| formula | symmetry | system | theory | ΔE_f [eV] |
|---|---|---|---|---|
| Zr6RhGa2 | P-62m | neutral Ga vacancy, Ga-rich | DFT-r2SCAN | 3.4 |
| MgTiN2 | Pnma | V_{N}[0], N-rich | DFT-r2SCAN | 3.1 |
| CaSc4Al6O16 | C2/m | V_{O}[0], O-rich | DFT-r2SCAN | 6.7 |
| perovskite strontium germanate | - | V_{O}[0], O-rich | DFT-r2SCAN | 3.4 |
| IrO2 | P42/mnm | neutral O vacancy, O-rich | DFT-r2SCAN | 3.7 |
| PbZrO4 | Cmmm | V_{O}[0], O-rich | DFT-r2SCAN | 2.7 |
| Ag6BiO8(CO3) | Imm2 | V_{O}[0], O-rich | r²SCAN+rVV10 | 0.4 |
| Th5N6F2 | R-3m | V_{N}[0], N-rich | DFT-r2SCAN | 4.2 |
| YAgTe2 | P-421m | V_{Ag}[0], Ag-rich | DFT-r2SCAN | 0.5 |
| Ti4SnO10 | P-1 | neutral O vacancy, O-rich | DFT-r2SCAN | 4.1 |
| Ba3V6O17(O2) | P1 | Vac_{V}[0], V-rich | DFT-r2SCAN | 10.8 |
| Sr4GeTe2 | Cc | V_{Te}[0], Te-rich | r²SCAN+rVV10 | 4.5 |
| RbKTa2Te2O12 | Imm2 | neutral O vacancy, O-rich | DFT-r2SCAN | 2.5 |
| Gd8Si4O19 | P21 | V_{Si}[0], Si-rich | DFT-r2SCAN | -0.2 |
| Cs7Zn12InSe16 | P1 | V_{Zn}[0], Zn-rich | r²SCAN+rVV10 | -1.1 |
| Nd2AgHg3 | Fmmm | V_{Hg}[0], Hg-rich | DFT-r2SCAN | 1.5 |